Calculated properties

Calculations on an MFM capacitor at V = 0 (film: Pca21 Hf0.5Zr0.5O2 (001), both electrodes: TiN (111) with Ti termination) (8 cation planes thick, ordered alloy, rock-salt TiN strained to fit the film, abrupt single-domain model, polarization counted from cubic fluorite, polarized from bottom to top, with one added O atom in the bottom electrode, one per 79 Å², neutral cell, planes counted from the interface that the polarization points away from) with r²SCAN+rVV10 (remark: not checked against measurements; an electrode reconstructed; the defect may be spread over several sites; the film became distorted at an interface) yield a polar cation–anion offset (out of plane, cation plane no. 2) of 0.25 Å, a polar cation–anion offset (out of plane, cation plane no. 3) of 0.26 Å, a polar cation–anion offset (out of plane, cation plane no. 4) of 0.26 Å, a polar cation–anion offset (out of plane, cation plane no. 5) of 0.26 Å, a polar cation–anion offset (out of plane, cation plane no. 6) of 0.26 Å and a polar cation–anion offset (out of plane, cation plane no. 7) of 0.17 Å.
Calculations on an MFM capacitor at V = 0 (film: Pca21 HfO2 (001), both electrodes: TiN (111) with Ti termination) (8 cation planes thick, rock-salt TiN strained to fit the film, abrupt single-domain model, polarization counted from cubic fluorite, with 1 O added for each outermost cation at its top interface, polarized toward the top interface, planes counted from the interface that the polarization points away from) with r²SCAN+rVV10 (remark: not checked against measurements) yield a polar cation–anion offset (out of plane, cation plane no. 2) of 0.26 Å, a polar cation–anion offset (out of plane, cation plane no. 3) of 0.27 Å, a polar cation–anion offset (out of plane, cation plane no. 4) of 0.28 Å, a polar cation–anion offset (out of plane, cation plane no. 5) of 0.28 Å, a polar cation–anion offset (out of plane, cation plane no. 6) of 0.28 Å and a polar cation–anion offset (out of plane, cation plane no. 7) of 0.28 Å.